La2NbReN6 (space group R3) by DD-r2SCANH with spin-orbit coupling -> DD-r2SCANH minimum direct gap minus fundamental gap 0.20 eV
full-Heusler Co2ZrGa (space group Fm-3m) by GGA-PBE -> ΔH_f -0.4 eV per atom